DFT results

tetragonal HgF (I4/mmm) | vdW-DF-cx (remark: without LO-TO splitting) | maximum zone-center phonon frequency (no LO-TO splitting): 317 cm^-1